Simulation summary

compound; space group; functional; real part of the dielectric function at 633 nm; Im(ε) at 633 nm
tetragonal W₄SiB; #124; DFT (r2SCAN); 4.5; 23